DFT results

zircon-type HfO4Si, complex formed by Si on the Hf site and a vacancy on the Hf sublattice, charge 0, spin 1, about C1 symmetry, nucleus: Hf with 8 O at 1.99 to 2.37 Å, 2.37 Å from the atom with the most spin by HSE06 (remark: the isotropic part lacks core polarization) -> isotropic ¹⁷⁷Hf hyperfine coupling a -5.83 MHz, axial ¹⁷⁷Hf hyperfine coupling b (A∥ = a + 2b) -0.25 MHz